DFT results

PBEsol gives the (10-10) surface of Mo2GaC MAX phase (space group P63/mmc) (5.3 Å film) an electronic DOS in a window of about ±0.2 eV centered on the Fermi energy of 1.025 states/eV per atom.
SevenNet-0 (machine-learned potential) predicts that ordered ScTiNi4Al1.5Ga0.5 (space group Cm) has a speed of sound (shear waves, polycrystal) of 2.545 km s⁻¹ and a Debye characteristic temperature from elastic data of 354.6 K.
mBEEF gives MnCaSb2(100) (space group P4/nmm) (film 8.6 angstroms in thickness) (remark: not the ground state; doubtful) a work function Φ of 3.94 eV.
r2SCAN gives Mo3W2Ta3P8 (space group Pm) an electronic DOS in a window of about ±0.4 eV centered on the Fermi energy of 0.384 states/eV per atom.